DFT results

| Compound | Space group | System | Theory | Remark | Surface energy [J/m2] |
|---|---|---|---|---|---|
| Ti3CrN4(11-20) | R-3m, No. 166 | 5.9 Å slab | hybrid DFT (HSE06) | doubtful: it includes the strain energy of another functional's geometry | 3.05 |